DFT results

With PBEsol, we obtain for La2Al3Sn (Pmm2) an electronic density of states near the Fermi level (within about 0.2 eV) of 0.423 states/eV per atom, a ħω_p (directional average) of 3.187 eV and a (ρλ)_avg over directions of 23.64 10⁻¹⁶ Ω m².

With PBEsol, we obtain for Al<sub>2</sub>Ga<sub>2</sub>PAs<sub>3</sub> (Fmm2, no. 42) (remark: without LO-TO splitting) an ω<sub>max</sub>(Γ) of 411 1/cm.

Calculations on GeN<sub>2</sub> (Pa-3, no. 205) (keeping the SiN<sub>2</sub> lattice) with r2SCAN (remark: without LO-TO splitting) yield an ω<sub>max</sub>(Γ) of 1169 1/cm.

With LDA, we obtain for SrPdH4 (Immm) a formation energy from the elements of -0.53 eV/atom.

With BEEF-vdW, we obtain for TaSiGe (P3<sub>2</sub>12, no. 153) (remark: without LO-TO splitting) an ω<sub>max</sub>(Γ) of 354 1/cm.

Calculations on In4Al3P6Sb (Cm) (+1.5% shear strain between [001] and [010]) with PET-OMAD-S (machine-learned potential) (remark: without LO-TO splitting) yield an ω<sub>max</sub>(Γ) of 422 1/cm.

With PET-OMAD-S (machine-learned potential), we obtain for silver rhodium sulfide (AgRhS<sub>2</sub>) (P-3m1, no. 164) an elastic stiffness c44 of 2.71 GPa and a polycrystalline Poisson's ratio ν (Hill average) of 0.444.

With PET-OMAD-S (machine-learned potential), we obtain for Ga<sub>2</sub>In<sub>2</sub>AsSb<sub>3</sub> (Pmm2, no. 25) a volume of 29.9 Å³ per atom.